Crystal	Symmetry	System	Theory	Remark	Result
monoclinic GeO4Si	P21/c, no. 14	(0 0 1)-oriented surface, 7.0 Å film	DFT-LDA	-	surface energy σ 2.20 J m⁻²
zinc-blende BP	-	(1 1 0)-oriented surface, 9.6 Å film	SCAN	-	E_vac − E_CBM 5.08 eV
trigonal AsGaInSb	P3m1, no. 156	(11-20)-oriented surface, 8.6 Å film	DFT (PBEsol)	-	ionisation energy 4.88 eV
rhombohedral GeSi3	R3m, no. 160	Ga_Ge, 1 in 7	DFT (PBEsol)	-	length of lattice vector a 3.871 Å; lattice parameter c 19.10 Å; average nearest-neighbor distance at the 4-coordinate dopant site 2.382 Å; change in average atomic volume 0.070 %
BN	P-6m2	sheet, 2 layers	DFT (PBEsol)	-	electron effective mass 0.50 m_0
In	R-3m	neutral In vacancy, 27-atom cell	DFT-LDA	doubtful	density of electronic states g(E) within roughly 0.4 eV on either side of the Fermi level 0.468 states/eV per atom
orthorhombic Ag2AsK4P	Amm2, no. 38	-	DFT (PBE)	-	calculated density 3.308 g/cc; ⟨dNN⟩ 2.945 Å; length of lattice vector a 6.099 Å; unit-cell edge length b 10.04 Å; lattice parameter c 7.841 Å; mean nearest-neighbour (NN) distance of arsenic for a coordination number of 2 2.564 Å
trigonal Bi2CaMg2	P-3m1, no. 164	Sn_Bi, 1 in 12	DFT-LDA	-	energy of substitution 0.76 eV